Simulation summary

RPBE on rescaled r2SCAN geometries run on TaN in P-62m, P migration by the interstitial mechanism, at rest P takes a site of N and pushes that atom out (remark: not checked against measurements; the small cell strains the interstitial, raising its energy; the small cell strains the saddle, raising its energy; a lower path may have been missed) finished: migration barrier for diffusion along [001] (without zero-point energy) = 4.38 eV, migration barrier for diffusion along [001] (with zero-point energy from r2SCAN) = 4.35 eV
RPBE on rescaled r2SCAN geometries run on Ta4N5 in I4/m, interstitial B diffusion (remark: not checked against measurements; one hop wasn't confirmed by a DFT saddle, so a barrier may be higher; a lower path may have been missed) finished: migration barrier for diffusion along [001] (without zero-point energy) = 2.09 eV, migration barrier for diffusion along [001] (with zero-point energy from r2SCAN) = 2.08 eV